formula	space group	functional	remark	magnetization M [μ_B/atom]
ScTiB₄	P6/mmm	DFT-r2SCAN	-	0.0
TmAgS₂	I4₁md	r²SCANh	4f moments left out	0.0
ScOsB2	Pnma	DFT-r2SCAN	-	0.0
Sr₂RhO₃	Immm	r²SCAN+rVV10	-	0.0